Compound	Symmetry	System	Method	Remark	Result
hydroxylated m-HfO2(001) at a bridging OH coverage of 7.6 nm⁻²	-	C atom (in C9H17N2Zr; bonded to 3 H and N; one of 3 alike) of the adsorbed product of the step O-H* + ZrCp(NMe2)3 → O-Zr(C5H5)(NMe2)2* + HNMe2, surface concentration Γ = 0.95 nm⁻²	HSE06 ΔSCF on r2SCAN+rVV10 geometries	not checked against measurements; the product may have lower forms	C 1s CLS w.r.t. C coordinated to 3 H and 1 N in the free CpZr(NMe2)3 molecule -0.54 eV
bare GaN(10-10)	-	C atom (bonded to 3 H and N; one of 8 alike) of intact adsorbed Ti(NMe2)4, coverage 1.01 per nm²	PBEsol ΔSCF on r2SCAN+rVV10 geometries	not checked against measurements; partly dissociated, with a bond stretched by over 18%	ΔBE(C 1s) referenced to C with 3 H neighbors and one N neighbor in gaseous Ti(NMe2)4, 8-atom average -0.24 eV
hydroxylated β-Ga2O3(010), with 5.8 terminal OH and 5.8 bridging OH per nm²	-	C atom (in C9H21O3Ti; bonded to 3 H and C; one of 6 alike) of the adsorbed product of the step O-H* + Ti(OiPr)4 → O-Ti(OiPr)3* + iPrOH, coverage 0.73 per nm²	PBEsol ΔSCF on r2SCAN+rVV10 geometries	not checked against measurements; the product may have lower forms	core-level C 1s binding-energy shift (relative to C bonded to 3 H and C in gaseous Ti(OiPr)4) -0.38 eV
SiO2/4H-SiC(1-100)	-	C atom (bonded to 1 C at 1.51 Å and 3 Si at 1.94 to 1.98 Å; bonded to the added C; 1.1 Å into the 4H-SiC from the interface) at interstitial C (charge +1; spin moment 1 μB; 0.9 Å into the 4H-SiC from the interface) in a stack	r2SCAN ΔSCF on HSE06 geometries	atoms' shifts narrowly missed their lab check; one small model of the interface; the mean of any spin-split line; includes a wider rearrangement of the stack; atoms move off their sites	C 1s core-level shift relative to the same atom in the defect-free structure 1.56 eV
(101) face of alpha-cristobalite (SiO2) bearing 4.9 fluorine atoms per square nanometer	-	C atom (in C2H6N; bonded to 3 H and N; one of 2 alike) of reacted ZrCp(NMe2)3 (split into C9H17FN2Zr (with F from the slab, with no bond to the surface) and C2H6N (on Si)), surface concentration Γ = 0.61 nm⁻²	PBEsol ΔSCF on r2SCAN+rVV10 geometries	not checked against measurements; other products may be lower	C 1s CLS w.r.t. C coordinated to 3 H and 1 N in the free CpZr(NMe2)3 molecule 0.36 eV
uncovered (0001) face of ruthenium	-	C atom (in C14H18Ru; bonded to H and 2 C, and to Ru of the surface; C-C 1.44 Å, C-surface Ru 2.26 Å; one of 2 alike) of reacted Ru(EtCp)2 (rearranged), surface concentration Γ = 0.99 nm⁻²	PBEsol ΔSCF on r2SCAN+rVV10 geometries	not checked against measurements; other products may be lower	core-level C 1s binding-energy shift (relative to C bonded to H, 2 C and Ru in gaseous Ru(EtCp)2, a mean over 8 such atoms, after adding the adsorbate-free surface's work function) -0.55 eV
4H-SiC	P63mc	B–Si complex (B_C–Si_C), 4H polytype, charge -1, on the C site with 4 Si at 1.89 Å, atom: C with 4 Si at 1.85 to 1.89 Å, 3.1 Å from the defect	PBEsol ΔSCF on r2SCAN geometries	such values missed their lab check	C 1s binding energy shift with respect to the corresponding site in the pristine bulk -0.54 eV; ΔE_B(C 1s) relative to the perfect-crystal C site average -0.51 eV
hydroxylated α-Al2O3(0001) termination with 15.3 μ-OH/nm²	-	C atom (in C4H12N2Sb; bonded to 3 H and N; one of 4 alike) of the adsorbed product of the step O-H* + Sb(NMe2)3 → O-Sb(NMe2)2* + HNMe2, surface concentration Γ = 0.73 nm⁻²	r2SCAN ΔSCF on r2SCAN+rVV10 geometries	not checked against measurements; the product may have lower forms; less sure, as electrons probably drifted into a level that the hole pulls down	core-level C 1s binding-energy shift (relative to C bonded to 3 H and N in gaseous Sb(NMe2)3) -0.79 eV; final-state (screening) part of the C 1s shift (relative to C bonded to 3 H and N in gaseous Sb(NMe2)3) -0.78 eV
bare θ-TaN(0001), ending in Ta	-	C atom (in C2H5O; bonded to 3 H and C) of reacted EtOH (split into C2H5O (on Ta) and H (on Ta)), coverage 1.12 per nm²	PBEsol ΔSCF on r2SCAN+rVV10 geometries	not checked against measurements; the surface is metastable, as it has a lower form; other products may be lower	core-level C 1s binding-energy shift (relative to C bonded to 3 H and C in gaseous EtOH, after adding the adsorbate-free surface's work function) -0.71 eV
adsorbate-free Ge(100) with buckled Ge-Ge dimers in a p(2×2) arrangement	-	C atom (bonded to 2 C and F; one of 2 alike) of intact adsorbed hexafluorobutadiene, surface concentration Γ = 0.78 nm⁻²	r2SCAN ΔSCF on r2SCAN+rVV10 geometries	not checked against measurements; less sure, as electrons probably drifted into a level that the hole pulls down	ΔBE(C 1s) vs. gas-phase C4F6 C bonded to 2 C and F -2.57 eV; final-state (screening) part of the C 1s shift (relative to C bonded to 2 C and F in gaseous C4F6) -2.35 eV
uncovered (111) face of iridium	-	C atom (bonded to H, 2 C and Hf) of intact adsorbed HfCp(NMe2)3, surface concentration Γ = 0.98 nm⁻²	r2SCAN ΔSCF on r2SCAN+rVV10 geometries	not checked against measurements; partly dissociated, with a bond stretched by over 18%	core-level C 1s binding-energy shift (relative to C bonded to H, 2 C and Hf in gaseous HfCp(NMe2)3, after adding the adsorbate-free surface's work function) -0.74 eV; initial-state part of the C 1s shift (relative to C bonded to H, 2 C and Hf in gaseous HfCp(NMe2)3, after adding the adsorbate-free surface's work function) 1.77 eV; final-state (screening) part of the C 1s shift (relative to C bonded to H, 2 C and Hf in gaseous HfCp(NMe2)3, after adding the adsorbate-free surface's work function) -2.51 eV
(0001) surface of β-Si3N4 with NH2 and NH coverages of 6.0 and 6.0 nm⁻²	-	C atom (in C4H14N3Zr; bonded to 3 H and N; one of 4 alike) of the adsorbed product of the step N-Zr(NMe2)3* + NH3 → N-Zr(NH2)(NMe2)2* + HNMe2 (earlier: Zr(NMe2)4 binds at N-H and loses NMe2 as HNMe2), surface concentration Γ = 0.67 nm⁻²	r2SCAN ΔSCF on r2SCAN+rVV10 geometries	not checked against measurements; the product may have lower forms	shift in C 1s binding energy from C bonded to 3 H and N in gas-phase Zr(NMe2)4 (mean over 8 atoms) -1.68 eV; initial-state part of the C 1s shift (relative to C bonded to 3 H and N in gaseous Zr(NMe2)4, a mean over 8 such atoms) -0.79 eV; C 1s CLS, final-state part, vs. C bonded to 3 H and N in Zr(NMe2)4(g), 8-atom average of such atoms -0.89 eV
bare Ti(0001)	-	C atom (in C5H14NSi; bonded to 2 H and N, and to 3 Ti of the surface) of reacted SiMe3(NMe2) (split into C5H14NSi (on Ti) and H (on Ti)), coverage 0.84 per nm²	RPBE ΔSCF on r2SCAN+rVV10 geometries	not checked against measurements; other products may be lower	core-level C 1s binding-energy shift (relative to C bonded to 3 H and N in gaseous SiMe3(NMe2), after adding the adsorbate-free surface's work function) -1.70 eV
clean (-111) face of ZrO2 in the monoclinic phase	-	C atom (bonded to 3 H and Al; one of 2 alike) of intact adsorbed AlMe2(OiPr), surface concentration Γ = 0.75 nm⁻²	HSE06 ΔSCF on r2SCAN+rVV10 geometries	not checked against measurements	C 1s core-electron binding energy shift (ΔCEBE) relative to C attached to 3 H and Al in an isolated (CH3)2AlOCH(CH3)2 molecule -1.00 eV
hydroxylated hexagonal La2O3(0001), with 10.0 OH per nm²	-	C atom (bonded to 3 H and C; one of 2 alike) of intact adsorbed iPrOH, coverage 0.83 per nm²	r2SCAN ΔSCF on r2SCAN+rVV10 geometries	not checked against measurements; one of several forms of this termination; the surface is metastable, as it has a lower form; a little less sure, as it converged slowly	C 1s XPS binding-energy shift relative to C bonded to 3 H and C in gaseous propan-2-ol, mean over 2 such atoms -1.49 eV; final-state (screening) part of the C 1s shift (relative to C bonded to 3 H and C in gaseous iPrOH, a mean over 2 such atoms) -1.27 eV
0.5 ML O(3-fold hollow)/Mo(110)-(2×1)	-	C atom (bonded to H and 2 C; one of 5 alike) of intact adsorbed PhSH, surface concentration Γ = 0.89 nm⁻²	r2SCAN ΔSCF on r2SCAN+rVV10 geometries	not checked against measurements	core-level C 1s binding-energy shift (relative to C bonded to H and 2 C in gaseous PhSH, a mean over 5 such atoms, after adding the adsorbate-free surface's work function) -0.73 eV; initial-state part of the C 1s shift (relative to C bonded to H and 2 C in gaseous PhSH, a mean over 5 such atoms, after adding the adsorbate-free surface's work function) 1.21 eV; final-state (screening) part of the C 1s shift (relative to C bonded to H and 2 C in gaseous PhSH, a mean over 5 such atoms, after adding the adsorbate-free surface's work function) -1.94 eV
clean AlN(10-10) surface	-	C atom (in C5H2F5O2; bonded to H and 2 C, and to N of the surface) of reacted hexafluoroacetylacetone (enol) (split into C5H2F5O2 (on Al and N) and F (on Al)), surface concentration Γ = 1.08 nm⁻²	r2SCAN ΔSCF on r2SCAN+rVV10 geometries	not checked against measurements; other products may be lower	chemical shift ΔE_b of the C 1s binding energy relative to the C site bonded to H and 2 C in gas-phase hfacH -0.17 eV; initial-state part of the C 1s shift (relative to C bonded to H and 2 C in gaseous Hhfac) 1.31 eV; final-state (screening) part of the C 1s shift (relative to C bonded to H and 2 C in gaseous Hhfac) -1.48 eV
bare C54-phase TiSi2(001)	-	C atom (bonded to 2 F and 2 C; one of 4 alike) of intact adsorbed octafluorocyclobutane, surface concentration Γ = 0.64 nm⁻²	r2SCAN ΔSCF on r2SCAN+rVV10 geometries	not checked against measurements; the thin slab distorts; the surface is metastable, as it has a lower form; at best metastable, as a reacted form is lower	core-level C 1s binding-energy shift (relative to C bonded to 2 F and 2 C in gaseous C4F8, after adding the adsorbate-free surface's work function) -2.43 eV; initial-state part of the C 1s shift (relative to C bonded to 2 F and 2 C in gaseous C4F8, after adding the adsorbate-free surface's work function) 0.39 eV; final-state (screening) part of the C 1s shift (relative to C bonded to 2 F and 2 C in gaseous C4F8, after adding the adsorbate-free surface's work function) -2.82 eV
bare Si0.5Ge0.5(100), with buckled dimers (p(2×2))	-	C atom (in C8H13Pt; bonded to H and 2 C; C-C 1.37 to 1.42 Å) of reacted Pt(MeCp)Me3 (split into C8H13Pt (on Ge and Si) and CH3 (on Si)), coverage 0.82 per nm²	r2SCAN ΔSCF on r2SCAN+rVV10 geometries	not checked against measurements; one random arrangement of the alloy; other products may be lower; less sure, as electrons probably drifted into a level that the hole pulls down	core-level C 1s binding-energy shift (relative to C bonded to H, 2 C and Pt in gaseous Pt(MeCp)Me3, C-C 1.43 Å, C-Pt 2.33 Å) -0.63 eV; final-state (screening) part of the C 1s shift (relative to C bonded to H, 2 C and Pt in gaseous Pt(MeCp)Me3, C-C 1.43 Å, C-Pt 2.33 Å) -1.44 eV
bare Ta(110)	-	C atom (in C14H17Ru; bonded to H, 2 C and Ru; one of 4 alike) of reacted Ru(EtCp)2 (split into C14H17Ru (on Ta) and H (on Ta)), coverage 0.81 per nm²	PBEsol ΔSCF on r2SCAN+rVV10 geometries	not checked against measurements; other products may be lower; a charge-transfer final state, so the main line may lie higher	core-level C 1s binding-energy shift (relative to C bonded to H, 2 C and Ru in gaseous Ru(EtCp)2, a mean over 8 such atoms, after adding the adsorbate-free surface's work function) -0.43 eV
Si(100)-(2×1), with one OH and one H on each dimer, and every OH on the same side of the row	-	C atom (in a molecule with no bond to the surface; bonded to N and 2 C; C-N 1.36 Å, C-C 1.39 to 1.41 Å) of intact adsorbed benzotriazole, coverage 0.85 per nm²	HSE06 ΔSCF on r2SCAN+rVV10 geometries	not checked against measurements; the surface is metastable, as it has a lower form	core-level C 1s binding-energy shift (relative to C bonded to N and 2 C in gaseous benzotriazole, 1.36, 1.39 and 1.41 Å from its heavy neighbours) -0.55 eV
uncovered (111) face of platinum	-	C atom (bonded to 3 H and Si; one of 2 alike) of intact adsorbed SiMe2(NMe2)2, surface concentration Γ = 0.94 nm⁻²	r2SCAN ΔSCF on r2SCAN+rVV10 geometries	not checked against measurements	C 1s CLS (reference: C bonded to 3 H and Si in gaseous BDMADMS, adsorbate-free surface WF added) 0.40 eV; initial-state part of the C 1s shift (relative to C bonded to 3 H and Si in gaseous SiMe2(NMe2)2, after adding the adsorbate-free surface's work function) 2.41 eV; final-state (screening) part of the C 1s shift (relative to C bonded to 3 H and Si in gaseous SiMe2(NMe2)2, after adding the adsorbate-free surface's work function) -2.01 eV
uncovered (100) face of copper	-	C atom (bonded to 2 H and C, and to Cu of the surface; one of 2 alike) of intact adsorbed C2H4, surface concentration Γ = 0.99 nm⁻²	r2SCAN ΔSCF on r2SCAN+rVV10 geometries	not checked against measurements	C 1s binding energy shift with respect to C bound to 2 H and another C in gaseous C2H4 (adsorbate-free surface's work function added) -2.17 eV; C 1s core-level shift in the initial-state approximation (referenced to C bonded to 2 H and C in gas-phase C2H4, with the pre-adsorption work function added) 1.55 eV; final-state part of ΔBE(C 1s) vs. C bonded to 2 H and C in C2H4(g) (work function Φ of the adsorbate-free surface added) -3.72 eV
uncovered (111) face of rhodium	-	C atom (bonded to H and 2 C, and to Rh of the surface; one of 4 alike) of intact adsorbed CpH, surface concentration Γ = 1.01 nm⁻²	PBEsol ΔSCF on r2SCAN+rVV10 geometries	not checked against measurements	core-level C 1s binding-energy shift (relative to C bonded to H and 2 C in gaseous CpH, a mean over 4 such atoms, after adding the adsorbate-free surface's work function) -1.14 eV